DFT results

[WO₂(C₆H₅O₇)(OH)]²⁻ dissolved in water, distorted octahedral, singlet, ligand bound by 1 alcohol O and 2 carboxyl O, protonated at carboxyl O; ligand, in any protonation state: citrate / B3LYP-D4/C-PCM with no outer waters / bond length from W to the ligand's alcohol O 1.959 Å / length of the shortest bond between W and a carboxyl O of the ligand 2.228 Å / largest distance from W to a coordinated carboxyl O atom 2.276 Å / length of the terminal W–oxo bond 1.750 Å / W–OH bond length 1.941 Å